Simulation summary

GaN, lanthanum substituting for gallium, neutral charge state by r2SCAN + T-matrix (remark: not checked against measurements) => resonant phonon-scattering frequency 2.5 THz
TiC [Fm-3m], dissolved Ru, rich limits set by the pure elements or spontaneous vacancies, ignoring other compounds by PBEsol on r2SCAN geometries (remark: the same calculation in r2SCAN missed its lab check) => equilibrium activation energy of diffusion by C vacancies, from its most stable site (Ti-rich) 5.19 eV, equilibrium activation energy of diffusion by C vacancies, from its most stable site (C-rich) 7.19 eV
SiH3SiH on the Si-terminated (021) facet of TiSi2 in the C49 structure (axis convention a < c < b) by RPBE//rev-vdW-DF2 (remark: the same calculation in rev-vdW-DF2 missed its lab check) => formation energy (against SiH4(g) and H2(g)) -0.10 eV
LuNi [Pnma], r2SCAN structure, axes b < c < a by r2SCAN with spin–orbit coupling + Boltzmann transport with a constant mean free path (remark: the same calculation in r2SCAN missed its lab check; a component's sign depends on the scattering that is assumed; so anisotropic that a polycrystal's value can lie far from the mean) => ordinary weak-field Hall coefficient at 295 K (negative if electron-like) (field along a) -0.483 ×10⁻¹⁰ m³/C, ordinary weak-field Hall coefficient at 295 K (negative if electron-like) (field along b) -0.420 ×10⁻¹⁰ m³/C, ordinary weak-field Hall coefficient at 295 K (negative if electron-like) (field along c) 1.58 ×10⁻¹⁰ m³/C, ordinary weak-field Hall coefficient at 295 K (negative if electron-like) (averaged over directions) 0.227 ×10⁻¹⁰ m³/C
LiNbO3-type LiO3Ta, carbon substituting for oxygen by r2SCAN with HSE06 band edges => zero phonon line (hole capture at charge -2) 3.38 eV, relaxation energy (hole capture at charge -2) 1.11 eV, mean phonon energy (hole capture at charge -2) 70 meV, lower bound on the Huang Rhys factor (hole capture at charge -2) 15.9, classical barrier to nonradiative capture (hole capture at charge -2) 1.17 eV, emission width at 300 K (hole capture at charge -2) 0.70 eV
the reaction CH3CH(CH3)NCCHNC(CH3)CH3* → CH3CH(CH3)NCCHN* + CH3CCH3* on Co/Si-terminated CoSi(100) by rev-vdW-DF2 => C-N distance in the transition state (breaking bond) 2.13 Å, magnitude of the transition state's imaginary frequency (rigid slab) 198 cm-1, net Bader charge on the adsorbate in the transition state -1.40 e, zero-point correction to the forward barrier -0.10 eV
gas-phase ion-pair formation e⁻ + HfCl3(OSiMe3) → HfCl2(OSiMe3)⁺ (rearranged) + Cl⁻ + e⁻ by ωB97M-V//ωB97X-D3(BJ) (remark: not checked against measurements) => thermochemical threshold energy at 0 K 8.20 eV
monoclinic HfO2 [P21/c], palladium substituting for hafnium, most stable geometry for each charge state by HSE (remark: not checked against measurements) => change in formation energy at a hydrostatic volume change of -1.5% (charge 0) -30 meV, change in formation energy at a hydrostatic volume change of +1.5% (charge 0) 37 meV, change in formation energy at -2% biaxial strain in the (001) plane (charge 0) -229 meV, change in formation energy at +2% biaxial strain in the (001) plane (charge 0) 175 meV, change in formation energy at -1% strain under uniaxial stress along [100] (charge 0) 0 meV, change in formation energy at +1% strain under uniaxial stress along [100] (charge 0) 2 meV
wurtzite Al0.67Sc0.33N with Ga on 16.7% of the cation sites, stress-free, one quasi-random Al24Sc16Ga8N48 cell, uniform polarization reversal through the layered hexagonal structure by HSE06 on r2SCAN+rVV10 geometries (remark: not checked against measurements) => switching barrier 121.5 meV per formula unit
dissociation of adsorbed SiICH2CHCH2 into SiCH2CHCH2* and I* on Si-terminated NiSi2(111) by harmonic transition-state theory on optB88-vdW//rev-vdW-DF2 (remark: the same calculation in rev-vdW-DF2 missed its lab check on barriers) => log10 of the forward rate constant in s⁻¹ (200 °C) 10.5, log10 of the forward rate constant in s⁻¹ (300 °C) 10.8, log10 of the forward rate constant in s⁻¹ (400 °C) 11.0, log10 of the backward rate constant in s⁻¹ (300 °C, per site at unit coverages) 10.4
the product complex of the gas-phase ligand exchange Ni(CH2CHCH2)Cp + SiH2Cl2 → NiHCp + SiHCl2CH2CHCH2, singlet by ωB97X-D3(BJ) => Ni-C distance (bond that the reaction breaks) 1.98 Å, Ni-C Mayer bond order (bond that the reaction breaks) 1.26, Si-H distance (bond that the reaction breaks) 3.21 Å, Si-H Mayer bond order (bond that the reaction breaks) 0.00, Ni-H distance (bond that the reaction forms) 1.44 Å, Ni-H Mayer bond order (bond that the reaction forms) 0.90
gas-phase dissociative electron attachment e⁻ + Mo(allyl)(CO) → Mo(allyl)⁻ + CO by ωB97M-V//ωB97X-D3(BJ) (remark: not checked against measurements; a ground state's spin is unsure) => thermochemical threshold energy at 0 K 0.88 eV